Computed values

Crystal	System	Theory	Remark	Result
Ce-doped polar orthorhombic ZrO2 (Pca2₁) with Ce on 6.25% of cation sites	(001) film, biaxial strain ε = -1%, one quasi-random cation arrangement in a Zr30Ce2O64 cell	r2SCAN	not checked against measurements	computed bandgap (counting any defect levels) 2.38 eV
wurtzite AlN with Li on 8.33% of the cation sites and P on 8.33% of the cation sites	stress-free, one quasi-random Al40Li4P4N48 cell	HSE06	this method missed its lab check	computed bandgap (counting any defect levels) 2.78 eV
wurtzite GaN with 16.7% Lu on the cation sublattice	(0001) film, +3% biaxial strain, one Ga40Lu8N48 SQS, lowest-barrier unconstrained switching path found, 48 f.u.	HSE06 on r2SCAN+rVV10 geometries	-	computed bandgap (at the transition state) 2.63 eV
rutile TiO2/HfO2 (001) superlattice	7 and 1 cation planes in turn, stress-free, space group Pmna	HSE06 on r2SCAN+rVV10 geometries	not checked against measurements	computed bandgap 3.53 eV